First-principles data

Compound  Space group  System  Method  Result
Sn2Ge  Fm-3m  -  PET-OMAD-S (machine-learned potential)  cell volume per atom 26.8 A^3/atom
Sc2GaN3  I4/mmm  -3% uniaxial strain parallel to [001]  PBEsol  cell volume per atom 10.5 A^3/atom
Ca3PCl3  Pm-3m  -  PBEsol  GH 28.81 GPa; E_VRH 70.84 GPa; C11 103.9 GPa; C12 13.52 GPa; C44 21.14 GPa
ordered AlP0.5As0.5  P-4m2  biaxial ε∥ = +4.5%, (001) plane  PBEsol  incompressibility 66 GPa